Computed values

Q: What does r²SCAN+rVV10 give for the band of the Ru-O stretch of O bonded to Mo and Ru (one mode per cell) at the reacting site after the step MoO2Cl2 → MoOCl2* + O* on Ru(0001) with no preadsorbed species (cell area 1.0 nm²) (remark: not checked against measurements; the product may have lower forms)?
A: The out-of-plane IR intensity per cell is 0.3 km/mol.

Task: estimate the dielectric-dependent range-separated hybrid r²SCAN result for Ta_Hf defect in a free-standing 1T-HfSe2 monolayer (remark: depends on the cell's size; a charge is only barely stable; such values missed their lab check).
Answer: (2−/−) thermodynamic transition level above the valence band edge 1.99 eV, (2−/−) thermodynamic transition level below the conduction band edge 0.07 eV and vacuum-referenced (-1/-2) charge transition level -4.50 eV

Q: What does B3LYP-D4/C-PCM give for the aqueous cleavage of the Si-O bond of Si(OH)2(O⁻)-OSiH3 (a cluster model of SiO2 in an alkali) by HF2⁻ (associative pathway, 3 additional explicit waters, etchant concentration 1 mol/L) (remark: this method missed its lab check; continuum solvation is poor at so high a charge)?
A: The free energy rise between the two structures that determine the ωB97M-V barrier (25 °C) is 77.7 kJ/mol.

Q: What does PBEsol on r²SCAN geometries give for Mo diffusing by the vacancy mechanism in Ta4N3 (I4/mmm, tetragonal) (ordered alloy, substitutional on Ta sites and paired with V_Ta, chemical-potential limits at the pure elements or where vacancies form spontaneously, no competing phases considered) (remark: the same calculation in r2SCAN missed its lab check; diffusion in real samples may be far faster)?
A: The diffusion activation energy at the equilibrium vacancy concentration under Ta-rich conditions is 5.63 eV and the diffusion activation energy at the equilibrium vacancy concentration under N-rich conditions is 4.62 eV.

Task: estimate the HSE06 ΔSCF on r²SCAN+rVV10 geometries result for a Ru atom (bonded to 10 C, and to Zn of the surface) of intact adsorbed Ru(EtCp)2 on bare amorphous InGaZnO4 (coverage 0.86 per nm²) (remark: its lab check passed, but had no case like this; one small patch, and a learned potential made the glass; its calibration, in a metal, may not carry over; a bond of the surface opens; less sure for a transition metal in a compound).
Answer: Ru 3d5/2 BE (vs. E_vac of the adsorbate-free surface, one-point calibration to experiment) 287.23 eV

Task: estimate the transition-state theory on rev-vdW-DF2//r²SCAN+rVV10 result for the reaction [C4H9O3P]H* + MoO2Cl2 → [C4H9O3P]MoO2Cl* + HCl at a full inhibitor layer of butylphosphonic acid (bound by BuPO3H2 + OH* → PC4H10O3* + H2O; 3.3 per nm²) on non-crystalline HfO2 with 6.7 surface OH groups per square nanometer (surface cell area 1.19 nm², p = 10 Pa) (remark: not checked against measurements; an unconfirmed saddle; one patch of a glass that a learned potential made; with estimated vibrations).
Answer: activation energy of the reaction from the adsorbed state, from the local Arrhenius slope at 400 °C 0.77 eV, log10 of the surface reaction rate constant relative to the adsorbed state, k in s⁻¹, T = 400 °C 7.5, decadic logarithm of the reverse reaction rate constant, k in s⁻¹, at 400 °C 9.9 and log10 of the reaction probability at 400 °C -7.1

Q: What does LAK + Boltzmann transport with a constant mean free path give for AuAl (P21/m, monoclinic) (r²SCAN meta-GGA geometry, axes labelled c, a, b from longest to shortest) (remark: not checked against measurements)?
A: The transverse orbital magnetoresistance ratio averaged over three axes for field times mean free path of 100 T nm is 2.0 %, the transverse orbital magnetoresistance ratio averaged over three axes for field times mean free path of 1000 T nm is 45 %, the orbital Δρ∥/ρ0 averaged over three axes at Bℓ = 100 T·nm is 0.71 % and the orbital Δρ∥/ρ0 averaged over three axes at Bℓ = 1000 T·nm is 15 %.

Task: estimate the r²SCAN-D4//ωB97X-D3(BJ) result for the gas-phase dissociation CoCp(CO)2 → CoCp(CO) + CO (remark: not checked against measurements; the double hybrid and the other functionals disagree).
Answer: BDE(0 K) 1.96 eV

Q: What does r²SCAN give for wurtzite GaN co-doped with Zn (12.5% of cation sites) and Hf (12.5% of cation sites) (unstressed, one Ga36Zn6Hf6N48 SQS, uniform polarity inversion across the flat-layer hexagonal state) (remark: not checked against measurements)?
A: The barrier height for polarization switching is 320.4 meV per formula unit, the energy of the switched state relative to the initial state, with the dopant sites unchanged is -3.3 meV per formula unit and the spontaneous polarization Ps (half the switched charge along c) is 124.5 μC/cm2.

Q: What does HSE06 on r²SCAN geometries give for an In atom (bonded to 5 O at 2.06 to 2.44 Å) in amorphous 1:2:1 indium-gallium-zinc oxide (melt-quench model no. 1, without defects) (remark: such values missed their lab check, which had only other elements; a learned potential made the glass)?
A: The C_Q (e²qQ/h) of ¹¹⁵In is -319 MHz.

Task: estimate the DD-RSH-CAM result for In at the Ta position in ferroelectric LiTaO3 (R3c, rhombohedral).
Answer: (3+/4+) thermodynamic transition level above the valence band edge 1.35 eV, (3+/4+) thermodynamic transition level below the conduction band edge 5.27 eV, (−/3+) thermodynamic transition level above the valence band edge 2.08 eV, (−/3+) thermodynamic transition level below the conduction band edge 4.54 eV, (2−/−) thermodynamic transition level above the valence band edge 2.20 eV and (2−/−) thermodynamic transition level below the conduction band edge 4.42 eV

Task: estimate the r²SCAN+rVV10//rev-vdW-DF2 result for the reaction Co(Me-amd)2* → Co(Me-amd)* + Me-amd* on Co/Si-terminated CoSi(100) (Me-amd: N,N'-dimethylacetamidinate) (remark: this method puts whole depositions too far uphill; the energy of spin polarization is rev-vdW-DF2's; may be bound too weakly, as this method favours another spin; the slab's lower magnetic state isn't used).
Answer: reaction energy at infinite separation of the adsorbed species -0.19 eV

Q: What does transition-state theory on optB88-vdW//r²SCAN+rVV10 give for the reaction O-[C6H15Si]* + MoCl5 → O-MoCl4* + [C6H15Si]Cl at a full inhibitor layer of butyl(dimethylamino)dimethylsilane (bound by SiMe2(nBu)(NMe2) + H* → SiC6H15* + C2H7N; 2.7 per nm²) on non-crystalline Al2O3 with 7.2 surface OH groups per square nanometer (surface cell area 1.11 nm², p = 10 Pa) (remark: not checked against measurements; an unconfirmed saddle; one patch of a glass that a learned potential made; the slab has a lower form; with estimated vibrations)?
A: The activation energy of the reaction from the adsorbed state, from the local Arrhenius slope at 400 °C is 1.85 eV, the log10 of the surface reaction rate constant relative to the adsorbed state, k in s⁻¹, T = 400 °C is -3.5, the decadic logarithm of the reverse reaction rate constant, k in s⁻¹, at 400 °C is 3.7 and the log10 of the reaction probability at 400 °C is -15.0.

Task: estimate the r²SCAN result for an O atom (bonded to 1 In, 1 Ga and 1 Zn; 2.42 Å from the defect) at an O vacancy (charge +2; the missing O was bonded to 1 In, 1 Ga and 2 Zn; nearest metals Zn at 2.4 Å, In at 2.5 Å, Zn at 2.7 Å, Zn at 2.9 Å and Ga at 3.0 Å) in amorphous 1:1:2 indium-gallium-zinc oxide (remark: not checked against measurements; a learned potential made the glass; includes a lasting rearrangement of the glass; without the cell's charged background, about 0.2 eV higher per unit of positive charge; with the core hole its sign may differ).
Answer: ΔEB(O 1s, initial state) with respect to the pristine-film O average -0.04 eV and defect-induced initial-state shift in the O 1s binding energy of the same atom 0.52 eV

Q: What does scalar-relativistic r²SCAN give for an isolated C⁰–Sc⁰ atom pair (lowest of the calculated electronic states)?
A: The highest occupied molecular orbital (HOMO) energy at r = 0.1 Å is -3.29 eV, the highest occupied molecular orbital (HOMO) energy at r = 0.125 Å is -2.54 eV, the highest occupied molecular orbital (HOMO) energy at r = 0.15 Å is -3.42 eV, the highest occupied molecular orbital (HOMO) energy at r = 0.2 Å is -2.12 eV, the highest occupied molecular orbital (HOMO) energy at r = 0.25 Å is -4.36 eV and the highest occupied molecular orbital (HOMO) energy at r = 0.3 Å is -4.32 eV.

Task: estimate the r²SCAN+rVV10 on rescaled r²SCAN geometries result for the V_Al–S complex in IrAl (Pm-3m, cubic) (6 Ir and 2 Al around the sulfur atom) (remark: not checked against measurements; the real crystal is probably full of vacancies, unlike this ideal one; the small cell strains the interstitial, raising its energy).
Answer: binding energy Eb between the vacancy and the S interstitial (zero-point vibrations omitted, positive if binding is favourable) 3.43 eV and zero-point-corrected vacancy binding energy E_bind of interstitial S (ZPE from r2SCAN, positive when binding is favorable) 3.46 eV

Q: What does r²SCAN+rVV10 give for the reaction B-N + NH3 → B-NH2 + H-N of one molecule with one B-N bond in amorphous sp²-bonded BN (at one 1.48 Å bond picked for a low transition state, with the attacked B bonded to 3 N, and the leaving N to 3 B at angles of 102° and 143° to the bond) (remark: the glass is a bond-switching model; the highest of 2 saddles; rough, as the saddle's unstable mode wasn't resolved)?
A: The ZPE correction to the barrier measured from the separated reactants (free gas and empty glass) is 0.12 eV.

Task: estimate the LAK on r²SCAN geometries result for an In atom (neighbours O at 2.06, 2.12, 2.14 and 2.38 Å; nearest metal Zn at 2.93 Å; 1.84 Å from the defect) with the most spin in its sphere at an O vacancy (charge +1; the missing O was bonded to 3 In; nearest metals In at 1.8 Å, In at 2.3 Å, In at 3.4 Å, In at 3.6 Å and In at 3.7 Å) in amorphous indium-zinc oxide (2:1 In:Zn) (remark: not checked against measurements; a learned potential made the glass; it may ionize in a larger cell; the isotropic part lacks core polarization; this form is never the stable one in HSE06).
Answer: ¹¹⁵In hyperfine tensor average (Axx + Ayy + Azz)/3 3679 MHz, ¹¹⁵In hyperfine coupling tensor principal component (smallest in magnitude) 3593 MHz, second-strongest principal hyperfine coupling to the indium-115 nucleus 3602 MHz and largest-magnitude principal value of the ¹¹⁵In hyperfine tensor 3841 MHz

Task: estimate the r²SCAN+rVV10 with HSE06 band edges result for Pt at the Mo position in 2H-MoS2 (under the most favourable growth conditions for the dopant, Δμ_Pt = -1.33 eV and Δμ_Mo = -2.97 eV relative to the elemental phases) (remark: the defect may not keep this charge in a larger cell; not checked against measurements).
Answer: E_f(q = +2, EF = E_VBM) 3.78 eV

Q: What does B2GP-PLYP-D3(BJ)//ωB97X-D3(BJ) give for the gas-phase dissociation OEt → MeCHO + H (parent molecule: ethoxyl radical) (remark: not checked against measurements; a structure keeps a stray imaginary mode)?
A: The BDE(0 K) is 0.61 eV.

Task: estimate the r²SCAN result for Ge DB with Ge_2O backbonding near the GeO2/Ge(001) interface (0.9 Å into the Ge from interface 1, total charge 0, reaction: Ge• + H2 → Ge-H + H) (remark: one path at one site in one model; the released atom ends up bonded, not free; not checked against measurements).
Answer: energy of the initial state with respect to the neutral dangling bond plus free H2 0.38 eV, relative energy of the transition state (zero: separated neutral dangling bond and H2 gas molecule) 1.68 eV and reaction energy at infinite separation of reactants and products 1.70 eV

Task: estimate the BEEF-vdW on rescaled rev-vdW-DF2 geometries result for As-doped Nb(110) (one substitutional dopant, site 4.6 Å below the surface) (remark: the same calculation in rev-vdW-DF2 missed its lab check on pure metals).
Answer: substitutional incorporation energy (As source: gaseous AsH3 minus 3/2 H2, Nb sink: crystalline Nb) -1.68 eV

Task: estimate the CCSD(T)//ωB97X-D3(BJ) result for cleavage of the MoOS–O bond in gas-phase MoO2S (remark: not checked against measurements; some of this molecule's thresholds have a large triples correction).
Answer: BDE(0 K) 5.93 eV

Task: estimate the r²SCAN ΔSCF on HSE06 geometries result for an O atom (bonded to 2 Si at 1.59 Å with an angle of 174°; 3.2 Å from the defect's centre; 2.2 Å into the amorphous SiO2 from the interface) at a Si dangling bond (backed by three C) with added F (charge 0; 0.2 Å into the 4H-SiC from the interface) in a stack of SiO2-covered 4H-SiC(11-20) (remark: atoms' shifts narrowly missed their lab check; one small model of the interface).
Answer: XPS binding-energy shift of O 1s from the same atom's defect-free value -0.13 eV

Task: estimate the ωB97X-D3(BJ) result for gaseous Ti(OC6H5)(N(CH3)2)3.
Answer: dipole moment μ 2.13 D

Task: estimate the r²SCAN result for vacancy-compensated Nd-doped Hf0.5Zr0.5O2 (monoclinic, P21/c) with 12.5% Nd on cation sites and 3.12% vacancies on O sites (0 GPa, Hf14Zr14Nd4O62 quasirandom supercell, single configuration).
Answer: mean static k value at fixed strain 19.4, lowest principal static κ at fixed strain 16.6, ε2^S (static, ε1^S ≤ ε2^S ≤ ε3^S, principal values) 20.0 and greatest principal value of the static relative permittivity tensor at zero strain change 21.6

Task: estimate the r²SCAN result for Al at the N position in Nb2N (P-31m, trigonal) (lowest-energy inequivalent site).
Answer: Bader charge on Al 0.39 e, magnetic moment on the Al atom 0.0 μB, relaxation volume ΔV_rel 16.1 Å3 and nearest Al–Nb separation 2.42 Å

Q: What does transition-state theory on r²SCAN+rVV10 give for the reaction P-O + H2 → P-H + H-O of one molecule with one P-O bond in phosphosilicate glass with one P to eight Si (modelled as Si32P4O74) (at one 1.57 Å bond picked as typical, with the attacked P bonded to 4 O, and the leaving O to 1 P and 1 Si at an angle of 153° to the bond) (remark: not checked against measurements; the glass is a bond-switching model; the highest of 2 saddles; the H passes by way of another atom; a higher saddle may lie on the way; no tunnelling or back reaction)?
A: The log₁₀ A (pre-exponential factor A in s⁻¹, with zero-point correction, 900 °C) is 10.3.

Task: estimate the transition-state theory on rev-vdW-DF2//r²SCAN+rVV10 result for the reaction GaCH3* → Ga* + CH3* (decomposition of an adsorbed fragment; the group's CH3 moves to a surface Ge atom that is two bonds from its site) bridging the two atoms of one dimer (Ge and Ge) on otherwise clean silicon (001)-(2×1) surface whose top atomic layer is germanium (2.36 nm² surface cell) (remark: r2SCAN+rVV10 missed its lab check on barriers; the surface rearranged as it relaxed).
Answer: log₁₀ of the first-order rate constant for crossing the barrier from the start of the path, in s⁻¹, at 400 °C 6.8, log₁₀ of the first-order rate constant for crossing the barrier from the start of the path, in s⁻¹, at 600 °C 8.2, log₁₀ of the first-order rate constant for crossing the barrier from the start of the path, in s⁻¹, at 800 °C 9.0 and log₁₀ of the first-order rate constant for crossing the barrier from the start of the path, in s⁻¹, at 1000 °C 9.6

Task: estimate the r²SCAN result for an O atom (bonded to 1 In and 2 Ga; 3.25 Å from the defect) at an O vacancy (charge 0; the missing O was bonded to 3 In; nearest metals In at 1.7 Å, In at 1.9 Å, In at 2.3 Å, In at 3.1 Å and Ga at 3.3 Å) in amorphous 2:1:1 indium-gallium-zinc oxide (remark: such values missed their lab check; a learned potential made the glass).
Answer: oxygen-17 quadrupolar coupling C_Q 4.17 MHz and asymmetry parameter η of the electric field gradient tensor 0.55

Q: What does scalar-relativistic r²SCAN give for an isolated As⁰–Tl⁰ atom pair (most stable electronic state found, E = 0 for the dissociated atoms) (remark: not checked against measurements)?
A: The interatomic potential energy U(r) at r = 0.8 Å is 588.5 eV, the interatomic potential energy U(r) at r = 0.9 Å is 361.2 eV and the interatomic potential energy U(r) at r = 1 Å is 223.0 eV.

Q: What does r²SCAN-D4//ωB97X-D3(BJ) give for the gas-phase dissociative electron attachment e⁻ + InHEt → InEt⁻ + H (remark: not checked against measurements)?
A: The thermochemical threshold at 0 K is 1.21 eV.